First-principles data

Mg-substituted rutile TiO2 (8-f.u. supercell, 1 Mg_Ti, 1 oxygen vacancy), lowest arrangement found, (001) film at 0% biaxial strain, space group Cm; r2SCAN+rVV10 (remark: not checked against measurements); effective coordination number (ECN) of titanium 5.4; max. Ti displacement from ideal site 0.40 angstrom; max. O displacement from ideal site 0.19 angstrom
the gas-phase reaction H2O + Si(CH3)(OSiH3)3 → CH4 + Si(OH)(OSiH3)3, second reactant: a molecular model of a methyl; surface modeled: a low-k organosilicate; transition-state theory with Eckart tunneling on PBE0-D3(BJ)//ωB97X-D3(BJ) (remark: not checked against measurements); log10 of the high-pressure-limit rate constant (cm³ molecule⁻¹ s⁻¹) at 100 °C -37.6; log10 of the high-pressure-limit rate constant (cm³ molecule⁻¹ s⁻¹) at 200 °C -32.8; log10 of the high-pressure-limit rate constant (cm³ molecule⁻¹ s⁻¹) at 300 °C -29.5; log10 of the high-pressure-limit rate constant (cm³ molecule⁻¹ s⁻¹) at 400 °C -27.2
SiMeCl3 adsorbed on bare cubic TaN(100), distorted, coverage 0.65 per nm², intact; rev-vdW-DF2 (remark: may include a relaxation of the slab itself; the thin slab distorts; the surface is metastable, as it has a lower form; at best metastable, as a reacted form is lower in r2SCAN+rVV10); minimum Cl-Ta distance between adsorbate Cl and surface Ta 2.55 angstrom
wurtzite Al0.67Sc0.33N with Lu on 2.08% of the cation sites, stress-free, one quasi-random Al31Sc16LuN48 cell; HSE06 on r2SCAN+rVV10 geometries (remark: this method missed its lab check); calculated band gap (counting any defect levels) 4.59 eV
Ru [P63/mmc], adsorbed atomic C on the (0001) surface, unreconstructed, with the B step (close-packed, with a triangular microfacet), on the vicinal (01-19) surface with terraces 10.5 Å wide on average, between A and B steps in turn, one C per 8.1 Å of step, with C at the step, in an hcp hollow, bonded to 2 Ru of the terrace and 1 Ru of the step's foot; r2SCAN+rVV10 on rescaled PBEsol geometries (remark: not checked against measurements); ΔE vs. lowest-energy terrace site 0.33 eV
ScAl [Pm-3m], Cl diffusing interstitially, at the highest saddle for diffusion in three dimensions, Cl next to 1 Al and 2 Sc, host Al displaced off the lattice sites; r2SCAN meta-GGA; lower vibrational energy ħω of Cl perpendicular to the migration path (host atoms fixed) 32 meV; ħω of Cl (stiffer of two modes perpendicular to the path, fixed host) 45 meV
Sn-doped anatase TiO2 (1 Sn replacing Ti per 8 f.u.), (101) film at -2% biaxial strain, space group Cm; DFT (PBEsol) (remark: not checked against measurements); strain energy E_strain relative to the zero-stress cell 23.4 meV per formula unit; average in-plane stress (tensile positive) -5.2 GPa
gas-phase silylation MoH2Cp2 + SiH4 → MoH(SiH3)Cp2 + H2; transition-state theory with Eckart tunneling on ωB97M-V//ωB97X-D3(BJ) (remark: not checked against measurements); log10(k∞/k_coll) at 100 °C -33.5; log10(k∞/k_coll) at 200 °C -27.5; log10(k∞/k_coll) at 300 °C -23.5; log10(k∞/k_coll) at 400 °C -20.6
an O vacancy in amorphous In-Zn oxide (In:Zn = 1:3), mean over sites, Fermi level at the conduction band minimum, against ½O2; HSE06 hybrid DFT (remark: a learned potential made the glass; not checked against measurements; some of its traps are shallow in r2SCAN, and may ionise in a larger cell); E_f (q = 0) 3.41 eV
a-InGaZnO (In:Ga:Zn = 4:2:3) with one O atom replaced by Cl, at an O site originally bonded to In at 2.05 Å, In at 2.10 Å, In at 2.11 Å, Fermi level at the conduction band minimum, against ½Cl2 and ½O2; HISS (remark: a learned potential made the glass; not checked against measurements; one site in one model); E_f (q = +1) 2.29 eV
surface reaction Ir(CH2CHCH2)_ads → Ir(CH2CCH2)_ads + H_ads on single-crystal Ir(211); rev-vdW-DF2 (remark: this method missed its lab check); activation energy (Ea) relative to the adsorbed reactant state 0.69 eV
zinc-blende boron phosphide, P-site H; HSE06 hybrid DFT; shortest H–B separation, defect charge -1 1.19 angstrom; off-centre displacement of the H atom at charge -1 0.85 angstrom